Calculated properties

Ag1 Sc4 Zr1 (P4/mmm) was studied in GGA-PBEsol, where its c33 equals 97.20 GPa, its c44 equals 49.40 GPa, its ħω_p (directional average) equals 2.978 eV, its basal-plane Drude plasma energy ħω_p equals 3.274 eV, its intraband plasma energy for polarisation parallel to the c axis equals 2.271 eV and its direction-averaged resistivity scaling figure of merit (ρ_0λ) equals 14.20 10⁻¹⁶ Ω m².
Ge2 Mg1 Ru2 (I4/mmm) was studied in HSE, where its c33 equals 212.9 GPa, its c44 equals 22.75 GPa, its ν (Hill average) equals 0.373, its polycrystalline longitudinal sound velocity equals 5.199 km s⁻¹, its transverse elastic wave velocity in the polycrystal equals 2.338 km s⁻¹ and its θ_D^el equals 306.6 K.
Ag2 Lu1 Y3 (P4/mmm) was studied in GGA-PBEsol, where its c33 equals 82.53 GPa, its c44 equals 39.22 GPa, its ħω_p (directional average) equals 3.466 eV, its basal-plane Drude plasma energy ħω_p equals 4.050 eV, its intraband plasma energy for polarisation parallel to the c axis equals 1.800 eV and its direction-averaged resistivity scaling figure of merit (ρ_0λ) equals 15.48 10⁻¹⁶ Ω m².
Within GGA-PBEsol, ordered Pt2Ge0.5Si0.5 (P4/mmm) is found to have a c33 of 246.3 GPa, a c44 of 57.25 GPa, a ν (Hill average) of 0.360, a polycrystalline longitudinal sound velocity of 4.424 km s⁻¹, a transverse elastic wave velocity in the polycrystal of 2.068 km s⁻¹ and a θ_D^el of 275.7 K.
Bi2 Ca1 O6 Zr1 (R-3) was studied in r²SCAN, where its c33 equals 137.6 GPa, its c44 equals 47.78 GPa, its ν (Hill average) equals 0.252, its polycrystalline longitudinal sound velocity equals 4.626 km s⁻¹, its transverse elastic wave velocity in the polycrystal equals 2.665 km s⁻¹ and its θ_D^el equals 354.8 K.
Within GGA-PBEsol, Cr3 Ga2 Mn1 (P4mm) is found to have a c33 of 296.0 GPa, a c44 of 120.6 GPa, a ν (Hill average) of 0.277, a polycrystalline longitudinal sound velocity of 6.706 km s⁻¹, a transverse elastic wave velocity in the polycrystal of 3.723 km s⁻¹ and a θ_D^el of 541.2 K.
Within HSE, C1 Si2 Sr1 W2 (P4/mmm) is found to have a c33 of 246.5 GPa, a c44 of 101.3 GPa, a ν (Hill average) of 0.208, a polycrystalline longitudinal sound velocity of 6.073 km s⁻¹, a transverse elastic wave velocity in the polycrystal of 3.687 km s⁻¹ and a θ_D^el of 477.6 K.
Within GGA-PBEsol, NbPdAl (P63/mmc) is found to have a c33 of 264.0 GPa, a c44 of 34.92 GPa, a ħω_p (directional average) of 5.108 eV, a basal-plane Drude plasma energy ħω_p of 3.493 eV, an intraband plasma energy for polarisation parallel to the c axis of 7.340 eV and a direction-averaged resistivity scaling figure of merit (ρ_0λ) of 9.566 10⁻¹⁶ Ω m².
B1 C2 In2 (I4/mmm) was studied in HSE12, where its c33 equals 406.6 GPa, its c44 equals 52.33 GPa, its ν (Hill average) equals 0.273, its polycrystalline longitudinal sound velocity equals 5.659 km s⁻¹, its transverse elastic wave velocity in the polycrystal equals 3.164 km s⁻¹ and its θ_D^el equals 442.8 K.
Sr3Ag2Cd2P4 (P-3m1) was studied in HSE, where its c33 equals 87.17 GPa, its c44 equals 33.71 GPa, its ν (Hill average) equals 0.233, its polycrystalline longitudinal sound velocity equals 4.566 km s⁻¹, its transverse elastic wave velocity in the polycrystal equals 2.693 km s⁻¹ and its θ_D^el equals 309.3 K.
Within HSE, Ca1 Ir1 Ni1 Si2 (I-4m2) is found to have a c33 of 207.6 GPa, a c44 of 96.45 GPa, a ν (Hill average) of 0.250, a polycrystalline longitudinal sound velocity of 5.681 km s⁻¹, a transverse elastic wave velocity in the polycrystal of 3.278 km s⁻¹ and a θ_D^el of 432.3 K.
Lu2 Mg1 O6 Sn1 (R-3) was studied in GGA-PBEsol, where its c33 equals 164.5 GPa, its c44 equals 59.83 GPa, its ν (Hill average) equals 0.267, its polycrystalline longitudinal sound velocity equals 5.130 km s⁻¹, its transverse elastic wave velocity in the polycrystal equals 2.894 km s⁻¹ and its θ_D^el equals 413.4 K.
Bi1 Na1 Te2 Zr2 (R-3m) was studied in GGA-PBEsol, where its c33 equals 65.56 GPa, its c44 equals 27.95 GPa, its ν (Hill average) equals 0.304, its polycrystalline longitudinal sound velocity equals 3.338 km s⁻¹, its transverse elastic wave velocity in the polycrystal equals 1.771 km s⁻¹ and its θ_D^el equals 195.9 K.
Within GGA-PBEsol, Cr7 Ta1 (I4/mmm) is found to have a c33 of 475.4 GPa, a c44 of 89.50 GPa, a ν (Hill average) of 0.313, a polycrystalline longitudinal sound velocity of 6.633 km s⁻¹, a transverse elastic wave velocity in the polycrystal of 3.460 km s⁻¹ and a θ_D^el of 503.6 K.
diphosphorus triselenide (P-3m1) was studied in rev-vdW-DF2, where its c33 equals 50.24 GPa, its c44 equals 10.55 GPa and its ν (Hill average) equals 0.268.
Mo3HfS7Te (P3m1) was studied in rVV10, where its c33 equals 58.33 GPa, its c44 equals 10.03 GPa and its ν (Hill average) equals 0.282.